First-principles data

Within r²SCAN+rVV10, monoclinic (P21/c) ZrO2 with Mg on 6.25% of the cation sites and compensating vacancies on 3.12% of the O sites (clamped to the polar phase's (111) plane at +2% biaxial strain, in its own lowest orientation, one quasi-random Zr30Mg2O62 cell) is found to have a mean Born effective charge of Mg of 2.28 e, a mean Born effective charge of Zr of 5.26 e and a mean Born effective charge of O of -2.62 e. wurtzite-structure ZnO with 66.7% of its cation sites occupied by Mg (stress-free, one quasi-random Mg32Zn16O48 cell) was studied in r²SCAN+rVV10, where its mean Born effective charge of Mg (perpendicular to c) equals 1.85 e, its mean Born effective charge of Mg (along c) equals 1.93 e, its mean Born effective charge of Zn (perpendicular to c) equals 1.95 e, its mean Born effective charge of Zn (along c) equals 1.99 e, its mean Born effective charge of O (perpendicular to c) equals -1.88 e and its mean Born effective charge of O (along c) equals -1.95 e.